{"formula": "amorphous Al2O3 surface bearing 7.2 OH groups per nm²", "case": "reaction O-H* + MoCl5 → O-MoCl4* + HCl at a full inhibitor layer of ethanethiol (bound by EtSH + OH* → C2H5S* + H2O; 4.5 per nm²), cell footprint 1.11 nm²", "xc": "optB88-vdW//r2SCAN+rVV10", "remark": "not checked against measurements; one patch of a glass that a learned potential made; the slab has a lower form", "reaction energy (from the separated reactants to the adsorbed products) [eV]": -0.77, "reaction energy (from the separated reactants to the separated products) [eV]": -0.46}
{"formula": "the gas-phase dissociative ionization e⁻ + SiMe2Ph → SiMe2⁺ + Ph + 2 e⁻", "xc": "ωB97M-V//ωB97X-D3(BJ)", "remark": "not checked against measurements", "thermochemical threshold energy at 0 K [eV]": 10.82}
{"formula": "wurtzite GaN with Mg on 8.33% of the cation sites and Ti on 8.33% of the cation sites", "case": "stress-free, one quasi-random Ga40Mg4Ti4N48 cell, single domain", "xc": "r2SCAN+rVV10", "remark": "not checked against measurements", "piezoelectric constant e33 [C/m²]": 0.99, "piezoelectric constant e31 [C/m²]": -0.43, "piezoelectric constant e15 [C/m²]": -0.26, "piezoelectric constant e31,f of a clamped film [C/m²]": -0.74}
{"formula": "amorphous In-Ga-Zn-O (In:Ga:Zn = 1:1:4)", "case": "O atom (bonded to 1 In, 1 Ga and 1 Zn; 1.87 Å from the defect) at an O vacancy holding two H (charge +2; as one H on metal and a hydroxyl; the missing O was bonded to 2 Ga and 1 Zn; nearest metals Ga at 1.8 Å, Zn at 1.9 Å, Ga at 2.0 Å, Ga at 3.2 Å and Ga at 3.4 Å)", "xc": "LAK on r2SCAN geometries", "remark": "such values missed their lab check; a learned potential made the glass", "quadrupole coupling C_Q of ¹⁷O [MHz]": 4.89}
{"formula": "amorphous oxide of In and Zn in the atomic ratio 1:5", "case": "Zn atom (bonded to 4 O at 1.87 to 2.01 Å), quenched, defect-free, sample ID 1", "xc": "HSE06 on r2SCAN geometries", "remark": "such values missed their lab check; a learned potential made the glass", "quadrupole coupling C_Q of ⁶⁷Zn [MHz]": -20.3}
{"formula": "amorphous In-Ga-Zn-O (In:Ga:Zn = 1:1:2)", "case": "O atom (bonded to 1 In and 2 Zn; 3.67 Å from the defect) at an O vacancy holding one H (charge +1; as H on metal; the missing O was bonded to 1 Ga and 2 Zn; nearest metals Ga at 1.8 Å, Zn at 2.0 Å, Zn at 2.5 Å, Zn at 3.5 Å and Zn at 3.7 Å)", "xc": "r2SCAN", "remark": "not checked against measurements; a learned potential made the glass; without the cell's charged background, about 0.2 eV higher per unit of positive charge; with the core hole its sign may differ", "initial-state O 1s binding-energy shift (relative to its element's mean in the defect-free film) [eV]": -0.46, "initial-state O 1s binding-energy shift (relative to the same atom without the defect) [eV]": 0.01}
{"formula": "bare CuO(111)", "case": "reaction Cu* + 2 Hacac(g) → Cu vacancy holding 2 H + Cu(acac)2(g) at a top Cu atom (originally bonded to 3 O), 1.39 nm² cell", "xc": "rev-vdW-DF2//r2SCAN+rVV10", "remark": "r2SCAN+rVV10 missed its lab check on which materials etch; another spin state is close in energy; its electronic state is in doubt; r2SCAN+rVV10 distorts this crystal's cell", "overall reaction energy per atom removed [eV]": -0.35}
{"formula": "polar orthorhombic (Pca21) Hf0.5Zr0.5O2 with Ba on 6.25% of the cation sites and compensating vacancies on 3.12% of the O sites", "case": "(001) film at +2% biaxial strain, one quasi-random Hf15Zr15Ba2O62 cell, single domain, axis 1 the long one and 3 along the polarization as counted from fluorite", "xc": "PBEsol", "remark": "not checked against measurements", "piezoelectric constant e33 [C/m²]": -2.19, "piezoelectric constant e31 [C/m²]": -2.94, "piezoelectric constant e32 [C/m²]": -2.54, "piezoelectric constant e15 [C/m²]": -0.79, "piezoelectric constant e24 [C/m²]": 0.24}